Calculated properties

Task: estimate the DFT (r2SCAN) result for cubic RuRhAl2 (space group #225).
Answer: average volume per atom 13.2 Å³ per atom

Task: estimate the HISS result for tetragonal zirconium germanate (ZrGeO4) (space group #88).
Answer: calculated largest gap near EF 6.909 eV and calculated occupied-unoccupied gap 6.909 eV

Task: estimate the LDA+U result for chlorine-site selenium (Se_Cl) (site 1 of 3) in monoclinic CsCaMnCl6 (space group #5) (sublattice concentration 1/18).
Answer: net magnetic moment of the simulation cell (spin only) 11 μ_B and largest atomic spin magnetic moment 4.341 μ_B

Q: What does DFT-PBEsol give for aluminum-site silicon (Si_Al) (site 4 of 7) in monoclinic Ru2Pt5AgAl7 (space group #8) (sublattice concentration 1/21) (remark: doubtful: the cells may differ in a second way, such as a distortion that only some of them made, so their differences needn't come from the stated change)?
A: The electronic density of states near the Fermi level (within about 0.4 eV) is 0.599 states/eV per atom.

Q: What does DFT-PBEsol give for the (101) alpha″-Fe8N surface (film thickness 4.1 Å)?
A: The surface energy per unit area is 2.73 J/m^2.

Q: What does mBEEF give for P substituting for Se (site 2 of 9) in a sheet of HfSn4SSe9 (1 in 18)?
A: The calculated largest gap near EF is 0.274 eV and the calculated occupied-unoccupied gap is 0.000 eV.

Task: estimate the MACE-MPA-0 (machine-learned potential) result for a neutral scandium monovacancy (V_Sc) (site 4 of 5) in monoclinic YSc5AlN7 (space group #8) (relative to the pure elements, supercell of 42 atoms).
Answer: E_f 7.47 eV

Q: What does r²SCAN+rVV10 give for rhombohedral Mg2RhAl3 (space group #166)?
A: The electronic density of states near the Fermi level (within about 0.4 eV) is 0.338 states/eV per atom.

Q: What does DFT-PBEsol give for the (010) orthorhombic NiIn2 surface (space group #70) (film thickness 11.7 Å)?
A: The surface energy per unit area is 0.90 J/m^2.

Q: What does DFT (r2SCAN) give for tin-site antimony (Sb_Sn) (site 1 of 2) in triclinic MoReSn2S8 (space group #1) (sublattice concentration 1/6)?
A: The electronic density of states near the Fermi level (within about 0.4 eV) is 0.281 states/eV per atom.

Q: What does r²SCAN+SOC give for the (110) tetragonal Ti4PtZn surface (space group #123) (film thickness 8.8 Å)?
A: The electronic density of states near the Fermi level (within about 0.2 eV) is 1.052 states/eV per atom.

Task: estimate the PBE0 result for a neutral P vacancy (next to 3 Ga and 1 In) in InGaP2 (space group P3m1) (36-atom cell).
Answer: largest atomic spin magnetic moment 0.059 μ_B